Calculated properties

We ran rev-vdW-DF2 on HCl(ads) on Cl-precovered Mo(321) with an Cl areal density of 9.0 × 10^14 cm⁻² (simulation cell of 1.11 nm² in the surface plane) and found that its Cl-H bond length of the adsorbed species is 1.30 Å.
We ran rev-vdW-DF2 on HCl adsorbed on Ir(111) precovered with 7.8 Cl per nm² (1.03 nm² cell) (remark: the search may have missed a lower arrangement of the layer) and found that its Cl-H bond length of the adsorbed species is 1.31 Å.